Computed values

r2SCAN+rVV10 gives cubic Cs2GaI6Y (space group Fm-3m) a mean Bader basin volume (Cs) of 45.4 Å³, a mean Bader basin volume (Y) of 15.6 Å³, a mean Bader basin volume (Ga) of 21.4 Å³ and a mean Bader basin volume (I) of 54.1 Å³.

r2SCAN meta-GGA gives orthorhombic Al3TiV12 (space group Pmmm) a nearest neighbours (V–V) of 2.30 Å, a nearest neighbours (V–Al) of 2.67 Å and a nearest neighbours (Ti–V) of 2.68 Å.